H at the (11-22)[1-100] symmetric tilt grain boundary in hcp Ru, 1.06 solute atoms per nm²; DFT (PBEsol) (remark: the same calculation in r2SCAN missed its lab check); segregation energy at the most favorable segregation site, referenced to the lowest-energy bulk Ru site (negative means segregation is favorable): -0.13 eV